Simulation summary

crystal	space group	functional	remark	harmonic mean of the directional hole effective masses [m0]
HfZrSeO5	Pm	r2SCAN+D3(BJ)	doubtful	0.663